compound, symmetry, functional, result
Ca3WO5Cl2, "Pnma, no. 62", r²SCAN, electron mass (along b) 1.6 m_e; electron mass (along c) 1.9 m_e
Tl3Bi2SbTe6, C2/m, r²SCAN+rVV10, electron mass (at 2° from the normal to the ab plane) 0.21 m_e; electron mass (across that direction) 0.13 m_e
α-cobalt diiodide, "P-3m1, no. 164", r²SCAN+U+rVV10, electron mass (in the ab plane) 8.2 m_e
K2Li2SrF7, "C2/m, no. 12", r²SCAN, electron mass (at 19° from c) 20 m_e; electron mass (along b) 25 m_e
Tl3CrSb2Se6, "C2/m, no. 12", r²SCAN+rVV10, electron mass (at 3° from [10−1]) 0.28 m_e; electron mass (at 10° from [101]) 0.44 m_e; electron mass (along b) 0.52 m_e
Li2InAlTe4, "I-4, no. 82", r²SCAN+rVV10, electron mass (in the ab plane) 0.58 m_e; electron mass (along c) 0.56 m_e
Na3HoCl6, "P2_1/c, no. 14", r²SCAN+rVV10, electron mass (at 17° from [10−1]) 4.2 m_e; electron mass (at 19° from [101]) 8.4 m_e; electron mass (along b) 11 m_e
Cs3Sr2F7, "I4/mmm, no. 139", r²SCAN, electron mass (in the ab plane) 0.47 m_e; electron mass (along c) 0.63 m_e
TlBi(SeO4)2, "R-3, no. 148", r²SCAN, electron mass (in the ab plane) 0.63 m_e; electron mass (along c) 4.4 m_e
KBaNbS4, "Pnma, no. 62", r²SCAN+rVV10, electron mass (along b) 0.94 m_e; electron mass (along c) 4.2 m_e; electron mass (along a) 5.3 m_e
Tl2Cd(CO3)2, "R-3m, no. 166", r²SCAN+rVV10, electron mass (in the ab plane) 0.48 m_e; electron mass (along c) 1.5 m_e
CuScSn2S5, "Cmc2_1, no. 36", r²SCAN, electron mass (along a) 0.78 m_e; electron mass (along c) 0.92 m_e; electron mass (along b) 1.3 m_e
MnSnF4, I41md, r²SCAN+U, electron mass (in the ab plane) 2.2 m_e; electron mass (along c) 1.7 m_e
Zn2Fe3CrO8, R-3m, r²SCAN+U, electron mass (in the ab plane) 1.8 m_e; electron mass (along c) 33 m_e
linarite (PbCu(SO4)(OH)2), -, r²SCAN+rVV10, electron mass (along b) 1.4 m_e; electron mass (at 2° from a) 3.8 m_e; electron mass (at 2° from the normal to the ab plane) 19 m_e
C10H12Br4O, "P2_1, no. 4", r²SCAN+rVV10, electron mass (along b) 0.87 m_e
Li3TaO4 (trilithium tantalate), "I4/mmm, no. 139", r²SCAN, electron mass (in the ab plane) 0.35 m_e; electron mass (along c) 28 m_e
C9H15NO7, P21, r²SCAN+rVV10, electron mass (along a) 1.8 m_e; electron mass (along b) 2.5 m_e; electron mass (normal to the ab plane) 40 m_e
RbNaCoO3, "C2/c, no. 15", r²SCAN+U, electron mass (along c) 1.1 m_e; electron mass (normal to the bc plane) 2.0 m_e
Tl2PdI2Cl2, "Pmm2, no. 25", r²SCAN+rVV10, electron mass (along b) 0.49 m_e; electron mass (along c) 0.52 m_e; electron mass (along a) 3.7 m_e
AcBrClF, "R3m, no. 160", r²SCAN+rVV10, electron mass (in the ab plane) 0.72 m_e; electron mass (along c) 1.2 m_e
Ac2H4Se, R-3m, r²SCAN, electron mass (in the ab plane) 1.1 m_e; electron mass (along c) 1.1 m_e
2H-LiTaS2, -, r²SCAN, electron mass (in the ab plane) 0.62 m_e; electron mass (along c) 0.43 m_e
BaFe2I8, "C2/m, no. 12", r²SCAN+U+rVV10, electron mass (along b) 1.3 m_e; electron mass (at 15° from a) 4.5 m_e; electron mass (at 15° from the normal to the ab plane) 18 m_e